First-principles data

compound  case  method  remark  result
bare Cu(111)  reaction CoCp2 → Co(C5H5)* + C5H5* (CoCp2 = bis(cyclopentadienyl)cobalt) at a full inhibitor layer of acetylacetone (enol) (bound by Hacac → C5H7O2* + ½ H2; 2.7 per nm²), less one molecule per cell,, 1.48 nm² cell  rev-vdW-DF2//r2SCAN+rVV10  not checked against measurements; an unconfirmed saddle; the inhibitors move aside, over an unknown barrier  ΔE_TS (vs. separated reactants) 0.88 eV; transition-state energy relative to the adsorbed state 1.93 eV; change in transition-state energy on inhibition, inhibited minus uninhibited, most favourable site on each surface 0.14 eV
pristine W(110)  reaction [C4H7O]* + Mo(CO)6 → [C4H7O]Mo(CO)5* + CO at a full inhibitor layer of butanal (bound by butanal → C4H7O* + ½ H2; 4.0 per nm²), surface cell area 1.48 nm²  optB88-vdW//r2SCAN+rVV10  not checked against measurements; from a constrained structure, not a true saddle  ΔE_TS (vs. separated reactants) 1.45 eV; transition-state energy relative to the adsorbed state 1.97 eV
pristine Ru(0001)  reaction [C4H7O2]* + HfCl4 → Cl* + [C4H7O2]HfCl3* at a full inhibitor layer of butanoic acid (bound by nPrCOOH → C4H7O2* + ½ H2; 6.3 per nm²), surface cell area 1.57 nm²  r2SCAN+rVV10  not checked against measurements; from a constrained structure, not a true saddle  ΔE_TS (vs. separated reactants) 3.61 eV; transition-state energy relative to the adsorbed state 3.96 eV
amorphous-phase Hf2Si2O5N2  reaction Hf-N + NH3 → Hf-NH2 + H-N of one molecule with one Hf-N bond, scission of a representative 2.33 Å bond, with 6 O and 1 N around the attacked hafnium and 1 Si and 3 Hf around the leaving nitrogen, whose other bonds lie 90°, 101° and 114° from it  r2SCAN+rVV10  barely checked against measurements; a learned potential made the glass; other bonds change too; probably about 0.2 eV too low, to judge by coupled cluster on molecules; the search is unsure in glasses with a metal; includes a lasting rearrangement of the glass  transition-state energy relative to the gas-phase molecule and pristine glass 1.85 eV
a-HfO2 with a surface OH coverage of 6.7 per nm²  reaction [C4H9S]* + HfCp2Me2 → Me* + [C4H9S]Hf(C5H5)2Me (HfCp2Me2 = bis(cyclopentadienyl)dimethylhafnium) at a full inhibitor layer of butanethiol (bound by BuSH + OH* → C4H9S* + H2O; 3.3 per nm²), surface cell area 1.19 nm²  ωB97M-V//r2SCAN+rVV10  not checked against measurements; an unconfirmed saddle; one patch of a glass that a learned potential made  ΔE_TS (vs. separated reactants) 0.31 eV; transition-state energy relative to the adsorbed state 1.18 eV
a-Al2O3 with a surface OH coverage of 7.2 per nm²  reaction [C6H4N3]* + Mo(CO)6 → [C6H4N3]Mo(CO)5* + CO at a full inhibitor layer of benzotriazole (bound by benzotriazole + OH* → C6H4N3* + H2O; 3.6 per nm²), less one molecule per cell,, surface cell area 1.11 nm²  ωB97M-V//r2SCAN+rVV10  not checked against measurements; an unconfirmed saddle; one patch of a glass that a learned potential made; the slab has a lower form  ΔE_TS (vs. separated reactants) 0.59 eV; transition-state energy relative to the adsorbed state 1.47 eV
pristine (100) surface of TiN  reaction Hf(NMe2)4 → C8H23HfN4* + H* (by C-H scission, on the surface's metal atoms; Hf(NMe2)4 = tetrakis(dimethylamido)hafnium) at a full inhibitor layer of 3-hexyne (bound by hexyne → C6H9* + ½ H2; 2.8 per nm²), surface cell area 1.78 nm²  r2SCAN+rVV10  not checked against measurements; from a constrained structure, not a true saddle  ΔE_TS (vs. separated reactants) 0.97 eV; change in transition-state energy on inhibition, inhibited minus uninhibited, most favourable site on each surface 3.03 eV
hydroxylated monoclinic ZrO2(-111), with 4.5 bridging OH per nm²  reaction O-H* + Hf(NMe2)4 → O-Hf(NMe2)3* + HNMe2 (Hf(NMe2)4 = tetrakis(dimethylamido)hafnium) at a full inhibitor layer of butanethiol (bound by BuSH + OH* → C4H9S* + H2O; 3.0 per nm²), 1.33 nm² cell  r2SCAN+rVV10  not checked against measurements  ΔE_TS (vs. separated reactants) 0.25 eV; transition-state energy relative to the adsorbed state 1.26 eV; change in transition-state energy on inhibition, inhibited minus uninhibited, most favourable site on each surface 2.73 eV; E(adsorbed products) − E(separated reactants) -0.67 eV; E(separated products) − E(separated reactants) -0.58 eV
amorphous Y2Si2O7  reaction Si-O + H2O → Si-OH + H-O of one molecule with one Si-O bond, at one 1.62 Å bond picked for a low transition state, with the attacked Si bonded to 4 O, and the leaving O to 1 Si and 2 Y at angles of 94° and 126° to the bond  r2SCAN on r2SCAN+rVV10 geometries  barely checked against measurements; a learned potential made the glass; other bonds change too; probably about 0.2 eV too low, to judge by coupled cluster on molecules; the search is unsure in glasses with a metal; the attacked bond doesn't fully break  transition-state energy relative to the gas-phase molecule and pristine glass 0.47 eV
a-SiO2 with a surface OH coverage of 4.1 per nm²  reaction O-H* + HfCp2Me2 → O-Hf(C5H5)2Me* + CH4 (HfCp2Me2 = bis(cyclopentadienyl)dimethylhafnium) at a full inhibitor layer of bis(dimethylamino)dimethylsilane (bound by SiMe2(NMe2)2 + H* → SiC4H12N* + C2H7N; 2.1 per nm²), less one molecule per cell,, surface cell area 1.45 nm²  HSE06-D3(BJ)//r2SCAN+rVV10  not checked against measurements; one patch of a glass that a learned potential made; the reference layer relaxed to a lower form; the slab has a lower form  ΔE_TS (vs. separated reactants) -0.08 eV; transition-state energy relative to the adsorbed state 0.86 eV; change in transition-state energy on inhibition, inhibited minus uninhibited, most favourable site on each surface 0.76 eV; E(adsorbed products) − E(separated reactants) -2.26 eV; E(separated products) − E(separated reactants) -2.17 eV
wurtzite CoO(0001) with 5.7 bridging OH per nm² (a model of native cobalt oxide)  reaction [C2H3O2]* + Hf(NMe2)4 → NMe2* + [C2H3O2]Hf(NMe2)3* (Hf(NMe2)4 = tetrakis(dimethylamido)hafnium) at a full inhibitor layer of acetic acid (bound by AcOH + OH* → C2H3O2* + H2O; 5.7 per nm²), surface cell area 1.40 nm²  r2SCAN+rVV10  not checked against measurements; an unconfirmed saddle  ΔE_TS (vs. separated reactants) 0.80 eV; transition-state energy relative to the adsorbed state 1.38 eV
amorphous SiOCN with 11% H (modelled as Si40O40N18C10H14)  reaction Si-N + HF → Si-F + H-N of one molecule with one Si-N bond, at one 1.73 Å bond picked for a low transition state, with the attacked Si bonded to 3 O and 1 N, and the leaving N to 1 H and 2 Si at angles of 116° and 116° to the bond  r2SCAN+rVV10  barely checked against measurements; the glass is a bond-switching model; probably about 0.2 eV too low, to judge by coupled cluster on molecules; the highest of 2 saddles  transition-state energy relative to the gas-phase molecule and pristine glass -0.15 eV; reaction barrier measured from the molecule's most stable state beside the bond 0.68 eV
Mo native oxide, modeled as a-MoO3 with 4.1 OH/nm²  reaction O-H* + Ru(EtCp)2 → O-Ru(EtCp)* + EtCpH (Ru(EtCp)2 = bis(ethylcyclopentadienyl)ruthenium), surface cell area 1.46 nm²  optB88-vdW//r2SCAN+rVV10  r2SCAN+rVV10 missed its lab check on barriers; one patch of a glass that a learned potential made  ΔE_TS (vs. separated reactants) -0.36 eV
β-Si3N4(0001) bearing 6.0 NH2 groups and 6.0 NH groups per nm²  reaction N-H* + HfCl4 → N-HfCl3* + HCl (first ligand exchange), 1.50 nm² supercell  RPBE//r2SCAN+rVV10  r2SCAN+rVV10 missed its lab check on barriers; a lower path may exist  relative energy of the transition state (zero = separated reactants) 1.11 eV; E_a,rev (from an intermediate) 0.64 eV
OH-covered Cu2O(100) (5.6 bridging OH per nm²), a model for native Cu oxide  reaction [C5H7O2]* + Ru(tmm)(CO)3 → [C5H7O2]Ru(tmm)(CO)2* + CO (Ru(tmm)(CO)3 = tricarbonyl(trimethylenemethane)ruthenium) at a full inhibitor layer of acetylacetone (enol) (bound by Hacac + OH* → C5H7O2* + H2O; 2.8 per nm²), surface cell area 1.43 nm²  optB88-vdW//r2SCAN+rVV10  not checked against measurements; an unconfirmed saddle  ΔE_TS (vs. separated reactants) 1.59 eV; transition-state energy relative to the adsorbed state 2.15 eV
bare Mo(110)  reaction [C4H7O]* + Ru(tmm)(CO)3 → [C4H7O]Ru(tmm)(CO)2* + CO (Ru(tmm)(CO)3 = tricarbonyl(trimethylenemethane)ruthenium) at a full inhibitor layer of butanal (bound by butanal → C4H7O* + ½ H2; 5.9 per nm²), 1.54 nm² cell  rev-vdW-DF2//r2SCAN+rVV10  not checked against measurements; a structure isn't fully relaxed; from a constrained structure, not a true saddle  ΔE_TS (vs. separated reactants) 4.86 eV; transition-state energy relative to the adsorbed state 5.23 eV
amorphous SiOₓ with x = 1.75 (modelled as Si40O70)  reaction Si-O + H2O → Si-OH + H-O of one molecule with one Si-O bond, at one 1.63 Å bond picked for a low transition state, with the attacked Si bonded to 4 O, and the leaving O to 2 Si at an angle of 137° to the bond  rev-vdW-DF2 on r2SCAN+rVV10 geometries  barely checked against measurements; the glass is a bond-switching model; probably about 0.2 eV too low, to judge by coupled cluster on molecules  transition-state energy relative to the gas-phase molecule and pristine glass 0.34 eV; reaction barrier measured from the molecule's most stable state beside the bond 0.79 eV
a-TiO2 with a surface OH coverage of 4.1 per nm²  reaction [C4H9S]* + Ru(EtCp)2 → EtCp* + [C4H9S]Ru(EtCp) (Ru(EtCp)2 = bis(ethylcyclopentadienyl)ruthenium) at a full inhibitor layer of butanethiol (bound by BuSH + OH* → C4H9S* + H2O; 2.7 per nm²), less one molecule per cell,, surface cell area 1.46 nm²  optB88-vdW//r2SCAN+rVV10  not checked against measurements; a higher saddle may lie on the way; from a constrained structure, not a true saddle; one patch of a glass that a learned potential made; the constraint may raise the top; the products lie above the transition state  ΔE_TS (vs. separated reactants) 0.92 eV
bare C54-TiSi2(001)  reaction [C6H5N]H* + Hf(NMe2)4 → [C6H5N]Hf(NMe2)3* + HNMe2 (Hf(NMe2)4 = tetrakis(dimethylamido)hafnium) at a full inhibitor layer of aniline (bound by aniline → C6H6N* + H*; 4.5 per nm²), less one molecule per cell,, 1.57 nm² cell  optB88-vdW//r2SCAN+rVV10  not checked against measurements; other bonds change too; the slab has a lower form  ΔE_TS (vs. separated reactants) 0.70 eV; E(adsorbed products) − E(separated reactants) 0.66 eV; E(separated products) − E(separated reactants) 0.96 eV
amorphous SiC:H dielectric whose H atomic fraction is 42% (represented by Si40C44H60)  reaction Si-CH3 + NH3 → Si-NH2 + CH4 of one molecule with one Si-CH3 bond, averaged over 3 representative bonds  rev-vdW-DF2 on r2SCAN+rVV10 geometries  barely checked against measurements; the glass is a bond-switching model; probably about 0.2 eV too low, to judge by coupled cluster on molecules  transition-state energy relative to the gas-phase molecule and pristine glass 2.55 eV; reaction barrier measured from the molecule's most stable state beside the bond 2.44 eV
methylated silica glass (SiCOH) with equal numbers of methyl groups and Si atoms (simulation cell Si22C22O33H66)  reaction Si-O + NH3 → Si-NH2 + H-O of one molecule with one Si-O bond, lowest among the bonds of this kind examined  rev-vdW-DF2 on r2SCAN+rVV10 geometries  barely checked against measurements; the glass is a bond-switching model; probably about 0.2 eV too low, to judge by coupled cluster on molecules  transition-state energy relative to the gas-phase molecule and pristine glass 0.83 eV
organosilicate glass (SiCOH) with 25% of the bridging O atoms replaced by CH2 (Si32C16O48H32 supercell)  reaction Si-O + H2O → Si-OH + H-O of one molecule with one Si-O bond, attack at the Si of one SiO3C1 unit, 1.63 Å bond picked for low saddle-point energy, leaving O shared by 2 Si with a bridging angle of 138°  rev-vdW-DF2 on r2SCAN+rVV10 geometries  barely checked against measurements; the glass is a bond-switching model; probably about 0.2 eV too low, to judge by coupled cluster on molecules; the highest of 2 saddles  transition-state energy relative to the gas-phase molecule and pristine glass 0.76 eV; reaction barrier measured from the molecule's most stable state beside the bond 1.26 eV